Simulation summary

crystal, symmetry, case, method, calculated E_g^dir [eV]
OCl2, I41/amd, at 1 GPa, vdW-DF2, 0.555